First-principles data

When zinc-blende-type AlN alloyed with Be and Zr at cation fractions of 8.33% and 8.33%, respectively (fully relaxed, single Al40Be4Zr4N48 SQS) is calculated with r2SCAN (remark: the same calculation in HSE06 missed its lab check), the calculated VBM–CBM gap (counting any defect levels) is 2.96 eV. We ran rev-vdW-DF2 on S on Se's site in free-standing monolayer GeSe (puckered) and found that its equilibrium charge state at midgap is 0.00 e. When interstitial Ag in amorphous HfSiO4 (in charge state +1, mean value across supercells) is calculated with DD-PBE0 on r2SCAN geometries (remark: not checked against measurements; a learned potential made the glass), the overall barrier to travel 10 Å from the most stable position is 1.41 eV. We ran ωB97M-V/SMD//B3LYP-D4 with no outer waters on the aqueous [Cd(C5H7O2)(OH)(H2O)2] complex (distorted trigonal bipyramidal, singlet, ligand bound by 2 carbonyl O; ligand, in any protonation state: acetylacetonate) and found that its lowest Wiberg bond order from Cd to the ligand's carbonyl O is 0.12, its highest Wiberg bond order from Cd to the ligand's carbonyl O is 0.14, its Wiberg bond index (WBI) between Cd and the hydroxo ligand is 0.28, its lowest Cd–H2O bond order (Wiberg) is 0.07 and its maximum Cd–OH₂ Wiberg bond index is 0.08. When a sodium substitutional in C (carbon) [Fd-3m, No. 227] (charge -2, spin 1/2, about C3v symmetry, nucleus: C with 4 C at 1.54 to 1.56 Å, 3.83 Å from the atom with the most spin, mean of 3 alike) is calculated with PBEsol on HSE06 geometries (remark: not a gapped ground state in this method), the A_iso(¹³C) is 5.15 MHz, the anisotropic ¹³C HFC A_aniso (A∥ = A_iso + 2A_aniso) is 0.30 MHz and the net spin within the atom's Voronoi cell is 0.004 electrons. We ran optB88-vdW//rev-vdW-DF2 on adsorbed CH3 on Me-amd-precovered (2.5 nm⁻²) Al/Sc-terminated Al3Sc(111) (2.03 nm² cell, Me-amd: N,N'-dimethylacetamidinate) (remark: the same calculation in rev-vdW-DF2 missed its lab check on clean surfaces; the clean surface's cell may differ in width) and found that its change in adsorption energy relative to the clean surface (positive = weaker binding) is 0.15 eV. When a perovskite-type SrTiO3/CaTiO3 superlattice with (001) interfaces (1 and 3 cation planes in turn, stress-free, space group Pmc21) is calculated with HSE06 on r2SCAN+rVV10 geometries (remark: not checked against measurements), the calculated VBM–CBM gap is 3.94 eV. When sulfur interstitial migration in Ru (elemental ruthenium) [P63/mmc, No. 194] (fast-diffusion direction, which lies in the (001) plane, H2S/H2 atmosphere at 1 bar per gas, dilute-limit model excluding compound formation) is calculated with r2SCAN+rVV10 + harmonic transition-state theory on rescaled r2SCAN geometries and vibrations (remark: not checked against measurements; the small cell strains the interstitial, raising its energy; the small cell strains the saddle, raising its energy), the log10 P (permeability in atoms/m/s, T = 100 °C) is -48.1, the log10 P (permeability in atoms/m/s, T = 400 °C) is -17.9 and the log10 P (permeability in atoms/m/s, T = 800 °C) is -3.8. When an ordered monolayer of the amine C18H39N (R-NH2 → RNH2*, R = octadecyl) on bare tetragonal SrTiO3(001), TiO2-ended (4.95 molecules/nm², 3 per cell) is calculated with rev-vdW-DF2 (remark: not checked against measurements), the SAM formation energy per molecule vs the unfunctionalized surface and gas-phase precursor (negative if exothermic) is -2.48 eV and the area-normalized reaction energy with respect to the uncoated substrate and the vapor (negative values favorable) is -12.3 eV/nm². We ran optB88-vdW//rev-vdW-DF2 on the reaction Ni(CH2CHCH2)(Cp)* + H* → Ni(Cp)* + CH3CHCH2* on Ni/Si-terminated NiSi(010) (axes b < a < c) (remark: this method puts whole depositions too far uphill) and found that its reaction energy at infinite separation of the adsorbed species is -1.75 eV. We ran r2SCAN on indium at the coincidence-lattice interface of molybdenum (110) with the oxygen-terminated (0001) face of α-quartz SiO2 (solute coverage 1 atom per 1.19 nm², 17:6 coincidence cell, 4.7° rotation, SiO2 strained -0.9% and -4.3%) (remark: not checked against measurements; an idealized interface, with no sites tried inside the SiO2; the partner has distorted; the conductor would break within itself first; the fracture surfaces are metastable; the bare oxygen-rich face may have a lower form) and found that its ΔE_seg^s, bulk Mo substitutional site → Mo fracture surface (negative if segregation is favored) is -3.77 eV. We ran rev-vdW-DF2 on an ordered monolayer of the thiol C12H26S (R-SH → RS* + H*, R = dodecyl, H* on a surface anion) on bare α-Al2O3(1-102) (4.11 molecules per nm², 1 per cell) (remark: this kind of calculation missed its lab check) and found that its ML thickness (top atom of uncoated substrate to top atom of film, leaving out H) is 12.5 Å. When the reaction 5 MoH2Cp2(g) + 3 SiHCl3(g) + 3 H2(g) → Mo5Si3(s) + 10 CpH(g) + 9 HCl(g) is calculated with ωB97M-V with measured sublimation enthalpies and rev-vdW-DF2's formation energy of the solid (remark: this method missed its lab check), the ΔH(298 K) of reaction is 1.89 eV. We ran r2SCAN+rVV10 on Ba-doped antipolar orthorhombic Pbca HfO2 with 6.25% Ba on the cation sites and 3.12% charge-compensating O vacancies on the O sites (Hf30Ba2O62 SQS supercell, one configuration, matched to the polar phase's (111) plane at +2% biaxial strain, own lowest-energy orientation) and found that its mean atomic charge of Ba from Bader analysis is 1.54 e, its mean atomic charge of Hf from Bader analysis is 2.72 e and its mean atomic charge of O from Bader analysis is -1.37 e. When the loss of one F atom from adsorbed AlHF to the Pt(111) surface, leaving AlH* and F* is calculated with r2SCAN+rVV10//rev-vdW-DF2 (remark: this method puts whole depositions too far uphill), the reaction energy at infinite separation of the adsorbed species is 1.33 eV. We ran HSE06 on nitrogen at the oxygen position paired with aluminum at the zirconium position in HfZrO4 (hafnium zirconate) [Pc, No. 7] (polar orthorhombic polymorph, (001) planes occupied alternately by hafnium and zirconium, net charge +3, electron spin 1/2, at the oxygen position averaging 2.11 Å from 1 Hf and 2 Zr, symmetry close to C1) and found that its integrated spin density summed over all Al sites is 0.02 electrons, its integrated spin density summed over all Hf sites is 0.02 electrons, its integrated spin density summed over all N sites is 0.58 electrons, its integrated spin density summed over all O sites is 0.38 electrons and its integrated spin density summed over all Zr sites is 0.00 electrons. We ran HSE06 on La on Hf's site next to interstitial Li in monoclinic HfO2 [P21/c] (charge +1, spin 1/2, about C1 symmetry, nucleus: O with 3 Hf at 2.03 to 2.13 Å, 2.74 Å from the atom with the most spin) (remark: the sign means little, as η is near 1) and found that its ¹⁷O quadrupolar coupling constant CQ is 0.74 MHz and its electric field gradient asymmetry parameter is 0.94. We ran ωB97X-D3(BJ) on the protonolysis reaction B(CH3)3(g) + CH3SH(g) → B(CH3)2(SCH3)(g) + CH4(g) and found that its length of the reacting B–C bond in the first reactant is 1.58 Å, its Mayer bond order in reactant 1 of the B–C bond involved in the reaction is 1.19, its q(B) (Hirshfeld, reactant 1) is 0.20 e, its second reactant's reacting H–S bond length is 1.34 Å and its Mayer bond order (MBO) of the reactive H–S bond in the second reactant is 0.98. When a recoiling Mg atom in MgO (magnesium monoxide) [Fm-3m, No. 225] (184-atom simulation box at 0 K, 6 bonded O neighbours, impulse along [-1 -0.88 -0.23] at 42° to the direction towards one of them, Mg atom 2.9 Å forward along the recoil axis and 0.6 Å off it) is calculated with r2SCAN molecular dynamics (remark: this method missed its lab check in oxides; may depend on the cell's size, as an interstitial ended nearer an image of its vacancy; from the kinematics of one head-on collision with a free atom), the E_min of Xe ions to transfer Ed (any surviving defect) is 134 eV and the threshold electron energy for any lasting knock-on damage is 520 keV. When a free-standing 0.58 nm diameter [001] nanowire of Ru2Si [Pnma, No. 62] (wire stoichiometry Ru10Si5, 15 atoms in the 1D unit cell) is calculated with PBEsol on rescaled r2SCAN geometries (remark: partly reconstructed from the ideal cut; functionals differ widely on its moments), the max. site magnetic moment is 0.14 μB, the min. on-site moment μ_min (negative if antiparallel to μ_max) is -0.04 μB and the signed sum of atomic magnetic moments in the 15-atom cell is 0.41 μB. When an O atom (bonded to 2 Ga and 1 Zn; 2.81 Å from the defect) at interstitial H (charge -1; as H on metal; nearest metals Zn at 1.6 Å, Ga at 1.9 Å, Ga at 3.0 Å, Ga at 3.1 Å and Ga at 3.2 Å) in amorphous 1:2:1 indium-gallium-zinc oxide is calculated with LAK on r2SCAN geometries (remark: such values missed their lab check; a learned potential made the glass; usually not the lowest form at this charge), the nuclear quadrupole coupling constant C_Q of ¹⁷O is 4.68 MHz. We ran r2SCAN ΔSCF on a sulfur substitutional paired with a phosphorus substitutional in Ge (germanium) (at the measured lattice, charge +1, atom: S with 3 Ge at 2.37 Å, part of the defect) (remark: such values missed their lab check, which had only other elements; one k-point can split like atoms by about 0.3 eV) and found that its ΔEB(S 2p) relative to S_Ge (q = 0) is 0.25 eV, its initial-state term of ΔEB(S 2p) (reference: S on the Ge site, defect charge 0) is 0.09 eV and its final-state contribution to the S 2p core-level shift relative to S on the Ge site in charge state 0 is 0.16 eV. We ran PBEsol on an ordered alloy with Ge on 1 of 8 Ga sites in GaN (gallium mononitride) [P63mc, No. 186] (wurtzite, charge-neutral Ga7GeN8 supercell, space group P3m1, uniaxial tension along [0001], other stress components relaxed) and found that its true axial stress σt under 13.5% tensile strain is 26.8 GPa, its true axial stress σt under 13.9% tensile strain is 26.8 GPa, its true axial stress σt under 14.2% tensile strain is 26.4 GPa, its true axial stress σt under 14.6% tensile strain is 26.2 GPa and its true axial stress σt under 15% tensile strain is 25.5 GPa. When gadolinium at the indium position in bixbyite diindium trioxide (In position of site symmetry C2, charge state 0, defect density 1E20/cm³) is calculated with HSE06 (partly with r2SCAN force constants) + T-matrix and Boltzmann transport (remark: the same calculation in r2SCAN missed its lab check), the mode-averaged phonon scattering rate at 0.5 THz due solely to defect-induced mass disorder is 0.0020 ns⁻¹, the mode-averaged phonon scattering rate at 1 THz due solely to defect-induced mass disorder is 0.034 ns⁻¹, the mode-averaged phonon scattering rate at 1.5 THz due solely to defect-induced mass disorder is 0.20 ns⁻¹, the mode-averaged phonon scattering rate at 2 THz due solely to defect-induced mass disorder is 0.83 ns⁻¹, the mode-averaged phonon scattering rate at 3 THz due solely to defect-induced mass disorder is 7.4 ns⁻¹ and the mode-averaged phonon scattering rate at 4 THz due solely to defect-induced mass disorder is 12 ns⁻¹.